Simulation summary

We ran r2SCAN on the Ba-Sr-Mg compound BaSr$_{6}$Mg$_{6}$ (Immm, No. 71) and found that its mean Bader basin volume (Ba) is 41.6 Å³, its mean Bader basin volume (Sr) is 29.7 Å³ and its mean Bader basin volume (Mg) is 50.0 Å³.

We ran r2SCAN on the Y-Mg-In compound Y$_{2}$Mg$_{3}$In$_{4}$ (Cmce, No. 64) and found that its formation energy is -0.36 eV/atom.

When the barium palladium silver antimonide Ba$_{2}$PdAgSb$_{2}$ (P-6m2, No. 187) is calculated with r²SCAN+rVV10, the unscreened plasma energy of free electrons is 3.10 eV, the least unscreened plasma energy over polarisations is 0.22 eV, the lowest plasmon is 11.13 eV, the sunlight absorbed by an opaque piece is 60 %, the daylight through a 10 nm film is 42 % and the width of hyperbolic range is 0.26 eV.

When the Ba-Ag-Au compound Ba$_{3}$Ag$_{2}$Au (Cmmm, No. 65) is calculated with r2SCAN, the mean interband ε2 from 800 to 2500 nm is 4.2.

When Ti$_{4}$V$_{2}$N$_{3}$S$_{3}$ (C2/c, No. 15) is calculated with r2SCAN, the largest spin moment within a sphere is 1.25 μB and the best other order less best altermagnet is -49 meV per magnetic atom.

We ran r²SCAN+rVV10 on Cu$_{3}$P$_{2}$Se$_{8}$ (P-3m1, No. 164) and found that its hole mass (in the ab plane) is 1.6 m_e and its hole mass (along c) is 2.6 m_e.

We ran r2SCAN on the Ca-Cu-Ga compound Ca$_{3}$CuGa$_{2}$ (Pnma, No. 62) and found that its mean Bader basin volume (Ca) is 16.3 Å³, its mean Bader basin volume (Cu) is 24.5 Å³ and its mean Bader basin volume (Ga) is 39.2 Å³.

We ran r2SCAN on the Ta-Nb-Mo-Rh compound TaNbMoRh (P4mm, No. 99) and found that its plasma frequency is 5.05 eV, its rms Fermi velocity is 4.68 ×10⁵ m/s, its resistivity times mean free path is 9.67 ×10⁻¹⁶ Ω m², its lowest plasma frequency is 4.97 eV, its highest plasma frequency is 5.09 eV and its resistivity times mean free path along best axis is 9.26 ×10⁻¹⁶ Ω m².

We ran r2SCAN on the lanthanum technetium oxide LaTc$_{3}$O$_{12}$ (R3c, No. 161) and found that its electrons per atom (filled shells, La 5d) is 1.1, its band centre from the valence band top (filled shells, La 5d) is -2.44 eV, its electrons per atom (filled shells, La 4f) is 0.2, its band centre from the valence band top (filled shells, La 4f) is -1.21 eV, its electrons per atom (filled shells, Tc 4d) is 4.2 and its band centre from the valence band top (filled shells, Tc 4d) is -3.90 eV.

We ran r2SCAN on the manganese cobalt germanide MnCoGe (P4/nmm, No. 129) and found that its resistivity times mean free path along worst axis is 55.3 ×10⁻¹⁶ Ω m².

We ran HSE06 on CoSbAs (P2$_{1}$/c, No. 14) and found that its calculated band gap is 0.10 eV.

We ran r²SCAN+rVV10 on the cesium neptunium zirconium selenide Cs$_{3}$Np$_{2}$ZrSe$_{6}$ (C2/m, No. 12) and found that its calculated band gap with spin-orbit coupling is 0.00 eV.

We ran HSE06 on EuBr2·H2O (Pnma) and found that its calculated least direct gap is 3.47 eV.

We ran r²SCAN+rVV10 on C$_{6}$H$_{15}$CdN$_{9}$O$_{3}$ (Cc, No. 9) and found that its electron density of states mass is 8.5 m_e, its effective density of conduction states at 300 K is 6.2e+20 per cm³, its distance to the next conduction band is 0.00 eV, its hole mass is 43 m_e, its hole density of states mass is 14 m_e and its effective density of valence states at 300 K is 1.3e+21 per cm³.

We ran r²SCAN + SOC on AgAl(SeO$_{4}$)$_{2}$ (P-3, No. 147) and found that its valence spin splitting is 0.00 meV, its valence spin splitting coefficient α is 0.00 eV Å, its conduction spin splitting is 0.00 meV and its conduction spin splitting coefficient α is 0.00 eV Å.

When C$_{13}$H$_{12}$N$_{2}$O$_{2}$ (P2$_{1}$, No. 4) is calculated with r²SCAN+rVV10, the mean Bader charge (C) is 0.06 e, the mean Bader charge (H) is 0.10 e, the mean Bader charge (O) is -0.52 e and the mean Bader charge (N) is -0.47 e.

When the platinum gallium germanide Pt$_{6}$Ga$_{8}$Ge (R-3, No. 148) is calculated with r2SCAN, the mean Bader basin volume (Pt) is 21.3 Å³, the mean Bader basin volume (Ga) is 13.2 Å³ and the mean Bader basin volume (Ge) is 14.1 Å³.

When the potassium sodium chromium bromide K$_{2}$NaCrBr$_{6}$ (P2$_{1}$/c, No. 14) is calculated with r²SCAN+U+rVV10, the electrons per atom (filled shells, K 3p) is 6.0, the band centre from the valence band top (filled shells, K 3p) is -11.68 eV, the electrons per atom (filled shells, Cr 3d) is 4.5, the band centre from the valence band top (filled shells, Cr 3d) is -1.96 eV, the electrons per atom (filled shells, Br 4p) is 5.6 and the band centre from the valence band top (filled shells, Br 4p) is -1.21 eV.

When the Pd-Ag-Au compound Pd$_{2}$Ag$_{3}$Au (P-3m1, No. 164) is calculated with r2SCAN, the mean Bader charge (Pd) is -0.09 e, the mean Bader charge (Ag) is 0.15 e and the mean Bader charge (Au) is -0.28 e.

When the Ti-Sn compound Ti$_{2}$Sn (Cmcm, No. 63) is calculated with r2SCAN, the unscreened plasma energy of free electrons is 2.26 eV, the least unscreened plasma energy over polarisations is 1.89 eV, the lowest plasmon is 16.32 eV, the sunlight absorbed by an opaque piece is 46 %, the daylight through a 10 nm film is 24 % and the width of hyperbolic range is 0.00 eV.

We ran r2SCAN on the Mn-Fe-Ru compound MnFeRu$_{2}$ (P4/mmm, No. 123) and found that its electrons per atom (filled shells, Mn 3d) is 5.5, its band centre from the Fermi level (filled shells, Mn 3d) is -2.99 eV, its electrons per atom (filled shells, Fe 3d) is 6.4, its band centre from the Fermi level (filled shells, Fe 3d) is -3.61 eV, its electrons per atom (filled shells, Ru 4d) is 7.5 and its band centre from the Fermi level (filled shells, Ru 4d) is -2.75 eV.

When C$_{6}$H$_{14}$Cl$_{2}$FeNO$_{5}$ (P-1, No. 2) is calculated with r²SCAN+rVV10 shifted to the HSE06 gap, the onset of direct absorption at 1 per μm is 3.64 eV, the calculated onset above band gap is 0.01 eV, the onset of direct absorption at 10 per μm is 4.26 eV, the direct absorption at 589 nm is 0.00 per μm and the efficiency of an ideal solar cell 0.5 μm thick by direct absorption is 0.5 %.

We ran r²SCAN+U+rVV10 on the cobalt palladium bromide Co$_{2}$PdBr$_{6}$ (C2/c, No. 15) and found that its formation energy is -0.49 eV/atom.

When C$_{13}$H$_{12}$N$_{4}$O$_{7}$ (P-1, No. 2) is calculated with r²SCAN+rVV10, the nearest neighbours (C–C) is 1.37 Å.